Calculated properties

With vdW-DF2, we obtain for AlGaMgSe2Te2 [P1] a calculated largest eigenvalue gap in the neighborhood of the Fermi level of 1.591 eV and a calculated energy of the lowest unoccupied state relative to the highest occupied state of 1.591 eV.

With DFT-PBEsol, we obtain for the (110) surface of CrTaC2 [P4/mmm] (8.6 Å film) a density of electronic states g(E) within roughly 0.2 eV on either side of the Fermi level of 0.723 states/eV per atom, a spin polarisation in the vicinity of the Fermi level of 52.77 % and a maximum site-projected spin moment of 1.675 μ_B.

Calculations on a neutral silicon vacancy (V_Si) in MoNbSi [Pnma] (24-atom simulation cell) with DFT-r2SCAN yield a density of electronic states g(E) within roughly 0.4 eV on either side of the Fermi level of 0.627 states/eV per atom.

With DFT-PBEsol, we obtain for CoUP2(100) [P4/nmm] (t_film = 3.7 Å) a density of electronic states g(E) within roughly 0.2 eV on either side of the Fermi level of 1.727 states/eV per atom, a spin polarisation in the vicinity of the Fermi level of 64.74 % and a maximum site-projected spin moment of 1.719 μ_B.

Calculations on boron on the silicon site (B_Si) (next to 1 Ge, 2 Si and 1 Sn) in ordered Si0.5Ge0.375Sn0.125 [Cmm2] (1 in every 16 substituted) with DFT (LDA) (remark: doubtful: it includes the strain energy of another functional's geometry) yield a substitution energy E_sub of 0.66 eV.

Calculations on yttrium on the niobium site (Y_Nb) in A15 PtNb3 [Pm-3n] (1 in every 24 substituted) with DFT-r2SCAN yield a lattice constant a of 5.195 Å, a ⟨d⟩ from the doped site to its 14 NNs of 3.073 Å and a lattice volume change on a per-atom basis of 1.414 %.

With DFT-PBEsol, we obtain for the (110) surface of NaCaP [F-43m] (4.7 Å film) a γ_surf of 0.58 J m-2.

With DFT-HSE06, we obtain for an isolated sheet of HgI2 (mercury(II) iodide) a conduction band minimum below the vacuum level of 4.17 eV.